With PBEsol, we obtain for CGeSi4 (P3m1, no. 156) ((0001) in-plane biaxial strain of -1%) a strain perpendicular to the (0001) plane of 0.475 %.

Calculations on TiCo6Ge6 (P6/mmm) (-4.5% biaxial strain in the (0001) plane) with PBEsol yield a strain perpendicular to the (0001) plane of 2.680 %.

With PBE+D3(BJ), we obtain for Re2S7SeSn2 (P3m1, no. 156) ((0001) in-plane biaxial strain of +2%) a strain perpendicular to the (0001) plane of -0.802 %.

Calculations on CaLi4MgSi2 (R3m, no. 160) ((0001) in-plane biaxial strain of -2%) with PBEsol yield a strain perpendicular to the (0001) plane of 3.144 %.

With PBE+D3(BJ), we obtain for S4Se4Sn3Ti (P3m1, no. 156) ((0001) in-plane biaxial strain of +1.5%) a strain perpendicular to the (0001) plane of -1.244 %.

With PBEsol, we obtain for NbMoN2 (P-3m1) (+3% biaxial strain in the (0001) plane) a strain perpendicular to the (0001) plane of -1.938 %.

With PBEsol, we obtain for CdHgZr2S6 (R32) (-1.6% biaxial strain in the (0001) plane) a strain perpendicular to the (0001) plane of 2.212 %.

With PBE, we obtain for Cu2GaInO4 (P-3m1, no. 164) ((0001) in-plane biaxial strain of -2.4%) a strain perpendicular to the (0001) plane of 1.206 %.

With PBE, we obtain for GaIn3N4 (P3m1, no. 156) ((0001) in-plane biaxial strain of -2%) a strain perpendicular to the (0001) plane of 1.277 %.

With rev-vdW-DF2, we obtain for Ge2PbSnTe5 (P3m1, no. 156) ((0001) in-plane biaxial strain of +3%) a strain perpendicular to the (0001) plane of -4.020 %.

With PBEsol, we obtain for TaN (P-62m) (-3% biaxial strain in the (0001) plane) a strain perpendicular to the (0001) plane of 1.729 %.

Calculations on RuCo2NiSi8 (R3m) (+1.5% biaxial strain in the (0001) plane) with PBE yield a strain perpendicular to the (0001) plane of -1.198 %.

With PBEsol, we obtain for GaInO5Zn2 (P63/mmc, no. 194) ((0001) in-plane biaxial strain of +1.5%) a strain perpendicular to the (0001) plane of -1.382 %.

With PBEsol, we obtain for HgS2Te2Zn3 (P3m1, no. 156) ((0001) in-plane biaxial strain of -0.5%) a strain perpendicular to the (0001) plane of 0.318 %.

With PBE, we obtain for CHf2Si (R-3m, no. 166) ((0001) in-plane biaxial strain of -2%) a strain perpendicular to the (0001) plane of 1.957 %.

With PBE, we obtain for TaNbFe4In2 (R-3m) (+2.4% biaxial strain in the (0001) plane) a strain perpendicular to the (0001) plane of -1.564 %.

Calculations on Ti2VTa2C5 (R-3m) (-0.75% biaxial strain in the (0001) plane) with r2SCAN yield a strain perpendicular to the (0001) plane of 0.442 %.

With r2SCAN+rVV10, we obtain for brucite-type CoH2O2 ((0001) in-plane biaxial strain of +0.8%) a strain perpendicular to the (0001) plane of -0.676 %.

Calculations on HfSSe (P-3m1, no. 164) ((0001) in-plane biaxial strain of +3%) with PBE+D3(BJ) yield a strain perpendicular to the (0001) plane of -1.252 %.

Calculations on LaLuO6Y2 (P3m1, no. 156) ((0001) in-plane biaxial strain of -1.5%) with PBE yield a strain perpendicular to the (0001) plane of 1.709 %.

Calculations on Co5NiPd2 (P3m1, no. 156) ((0001) in-plane biaxial strain of +3%) with LDA yield a strain perpendicular to the (0001) plane of -2.189 %.

With PBEsol, we obtain for Ga3InMg2O8 (R-3m, no. 166) ((0001) in-plane biaxial strain of -1.6%) a strain perpendicular to the (0001) plane of 1.019 %.

Calculations on SeTeW (P-6m2, no. 187) ((0001) in-plane biaxial strain of +3%) with rev-vdW-DF2 yield a strain perpendicular to the (0001) plane of -1.506 %.

With PBEsol, we obtain for CeB3C3 (R3m) (-1.5% biaxial strain in the (0001) plane) a strain perpendicular to the (0001) plane of 1.516 %.

With PBEsol, we obtain for Lu2Ni12P7 (P-6) (+3% biaxial strain in the (0001) plane) a strain perpendicular to the (0001) plane of -3.237 %.

With PBE, we obtain for Pb6S5Se (P-3m1, no. 164) ((0001) in-plane biaxial strain of +3%) a strain perpendicular to the (0001) plane of -3.022 %.

With r2SCAN+rVV10, we obtain for boron arsenide (P63/mmc, no. 194) ((0001) in-plane biaxial strain of -1%) a strain perpendicular to the (0001) plane of -0.072 %.

Calculations on MoNbP3Ta (P3m1, no. 156) ((0001) in-plane biaxial strain of -1%) with PBEsol yield a strain perpendicular to the (0001) plane of 0.771 %.

Calculations on NbS3Se3Sn2 (P3m1, no. 156) ((0001) in-plane biaxial strain of -3%) with PBE+D3(BJ) yield a strain perpendicular to the (0001) plane of 2.087 %.

With PBEsol, we obtain for NiIn2SnO6 (P-6m2) (+1.2% biaxial strain in the (0001) plane) a strain perpendicular to the (0001) plane of -1.108 %.

Calculations on As2NaSn2 (R-3m, no. 166) ((0001) in-plane biaxial strain of -0.75%) with r2SCAN yield a strain perpendicular to the (0001) plane of 0.408 %.

Calculations on Au3AgSn4 (R3) (-0.5% biaxial strain in the (0001) plane) with PBE yield a strain perpendicular to the (0001) plane of 0.830 %.